DFT results

crystal, system, theory, remark, nearest-neighbor Li-Zn distance (charge state -1) [angstrom]
ZnTe (zinc telluride), Li interstitial, r2SCAN+rVV10, the guest may have taken a host atom's site; this charge state isn't settled, 2.59